Computed values

Within r2SCAN meta-GGA, an O vacancy (charge +1; the missing O was bonded to 2 In and 1 Ga; nearest metals In at 1.8 Å, Ga at 2.0 Å, Zn at 3.0 Å, In at 3.1 Å and Ga at 3.4 Å) in amorphous InGaZnO4 of low density (4.75 g/cm³) (remark: not checked against measurements; a learned potential made the glass; this form is never the stable one in HSE06) is found to have a standard deviation of the whole ESR pattern from In, Ga and H hyperfine splittings of 190.1 mT, a standard deviation of the whole ESR pattern from In, Ga and H hyperfine splittings (without the nucleus that adds most) of 29.7 mT and a participation ratio of the spin (as a share of a cell of about 170 atoms) of 0.049.
An O vacancy (charge +1; the missing O was bonded to 1 In and 3 Zn; nearest metals Zn at 1.9 Å, Zn at 1.9 Å, Zn at 2.5 Å, In at 2.6 Å and In at 3.3 Å) in amorphous oxide of In and Zn in the atomic ratio 1:3 was studied in LAK on r²SCAN geometries (remark: not checked against measurements; a learned potential made the glass; it may ionize in a larger cell; this form is never the stable one in HSE06), where its standard deviation of the whole ESR pattern from In, Ga and H hyperfine splittings equals 12.7 mT, its standard deviation of the whole ESR pattern from In, Ga and H hyperfine splittings (without the nucleus that adds most) equals 11.1 mT and its participation ratio of the spin (as a share of a cell of about 150 atoms) equals 0.090.
Interstitial H (charge 0; as H on metal; nearest metals Zn at 1.8 Å, Zn at 1.8 Å, Ga at 3.1 Å, In at 3.1 Å and Zn at 3.2 Å) in amorphous phase of In-Ga-Zn-O with 1:1:4 cation stoichiometry was studied in r2SCAN meta-GGA (remark: not checked against measurements; a learned potential made the glass; the structure isn't a minimum in HSE06; this form is never the stable one in HSE06), where its standard deviation of the whole ESR pattern from In, Ga and H hyperfine splittings equals 13.4 mT, its standard deviation of the whole ESR pattern from In, Ga and H hyperfine splittings (without the nucleus that adds most) equals 5.5 mT and its participation ratio of the spin (as a share of a cell of about 160 atoms) equals 0.047.
An O vacancy (charge +1; the missing O was bonded to 1 Ga and 2 Zn; nearest metals Ga at 1.7 Å, Zn at 2.0 Å, Zn at 2.1 Å, Zn at 2.9 Å and Zn at 3.8 Å) in amorphous oxide of Ga and Zn in the atomic ratio 1:1 was studied in LAK on r²SCAN geometries (remark: not checked against measurements; a learned potential made the glass; this form is never the stable one in HSE06), where its standard deviation of the whole ESR pattern from In, Ga and H hyperfine splittings equals 92.5 mT, its standard deviation of the whole ESR pattern from In, Ga and H hyperfine splittings (without the nucleus that adds most) equals 2.0 mT and its participation ratio of the spin (as a share of a cell of about 160 atoms) equals 0.038.
Within LAK on r²SCAN geometries, an O vacancy (charge +1; the missing O was bonded to 1 In and 4 Zn; nearest metals Zn at 2.0 Å, Zn at 2.0 Å, Zn at 2.0 Å, In at 2.5 Å and Zn at 2.7 Å) in amorphous oxide of In and Zn in the atomic ratio 1:5 (remark: not checked against measurements; a learned potential made the glass; it may ionize in a larger cell; this form is never the stable one in HSE06) is found to have a standard deviation of the whole ESR pattern from In, Ga and H hyperfine splittings of 9.7 mT, a standard deviation of the whole ESR pattern from In, Ga and H hyperfine splittings (without the nucleus that adds most) of 7.0 mT and a participation ratio of the spin (as a share of a cell of about 150 atoms) of 0.099.
Within LAK on r²SCAN geometries, an O vacancy (charge +1; the missing O was bonded to 3 In and 1 Ga; nearest metals Ga at 1.9 Å, In at 2.1 Å, In at 2.4 Å, In at 2.5 Å and In at 3.7 Å) in amorphous oxide of In and Ga in the atomic ratio 3:1 (remark: not checked against measurements; a learned potential made the glass; this form is never the stable one in HSE06) is found to have a standard deviation of the whole ESR pattern from In, Ga and H hyperfine splittings of 56.6 mT, a standard deviation of the whole ESR pattern from In, Ga and H hyperfine splittings (without the nucleus that adds most) of 39.0 mT and a participation ratio of the spin (as a share of a cell of about 180 atoms) of 0.054.
Within HSE06 on r²SCAN geometries, an O vacancy (charge +1; the missing O was bonded to 2 In and 1 Ga; nearest metals Ga at 1.9 Å, In at 2.1 Å, In at 2.4 Å, Ga at 3.0 Å and Ga at 3.4 Å) in amorphous oxide of In and Ga in the atomic ratio 1:2 (remark: not checked against measurements; a learned potential made the glass; this form is never the stable one in HSE06) is found to have a standard deviation of the whole ESR pattern from In, Ga and H hyperfine splittings of 213.8 mT, a standard deviation of the whole ESR pattern from In, Ga and H hyperfine splittings (without the nucleus that adds most) of 40.1 mT and a participation ratio of the spin (as a share of a cell of about 180 atoms) of 0.046.
Within LAK on r²SCAN geometries, an O vacancy (charge +1; the missing O was bonded to 2 In and 1 Ga; nearest metals In at 2.0 Å, In at 3.0 Å, Ga at 3.1 Å, Ga at 3.2 Å and Ga at 3.3 Å) in amorphous oxide of In and Ga in the atomic ratio 1:1 (remark: not checked against measurements; a learned potential made the glass; this form is never the stable one in HSE06) is found to have a standard deviation of the whole ESR pattern from In, Ga and H hyperfine splittings of 774.8 mT, a standard deviation of the whole ESR pattern from In, Ga and H hyperfine splittings (without the nucleus that adds most) of 16.2 mT and a participation ratio of the spin (as a share of a cell of about 180 atoms) of 0.020.